Q: What does vdW-DF2 give for BaS6 (C2/c)?
A: The effective mass of electrons is 1.01 m0.

Task: estimate the HSE06 result for CuInC4N4 (P-43m).
Answer: effective mass of electrons 2.14 m0